With r2SCAN+D3(BJ), we obtain for Zr2TiS4Se2 (P3m1, no. 156) a mean atomic volume of 22.4 A^3/atom. Calculations on ordered WGe0.5Sn1.5 (Cm, no. 8) with PET-OMAD-S (machine-learned potential) yield a mean atomic volume of 18.1 A^3/atom. Calculations on Cu2CdSnSe3Te (Aem2, no. 39) with r2SCAN yield a mean atomic volume of 25.9 A^3/atom. With optPBE-vdW, we obtain for ordered W1.5Mo0.5TaAl (Pm, no. 6) a mean atomic volume of 16.3 A^3/atom. With PBEsol+D3(BJ), we obtain for BaSbO3 (C2/m, no. 12) a mean atomic volume of 14.9 A^3/atom. With PBEsol, we obtain for TaZr2SiGe (Pmc2_1, no. 26) a mean atomic volume of 17.6 A^3/atom. Calculations on Ag4WO5 (I4/m, no. 87) (under biaxial strain of +1% in the (001) plane) with GAM yield a mean atomic volume of 15.8 A^3/atom. Calculations on Y2CuAgSe4 (Pm, no. 6) (under biaxial strain of +2.4% in the (001) plane) with MACE-MPA-0 (machine-learned potential) yield a mean atomic volume of 26.0 A^3/atom.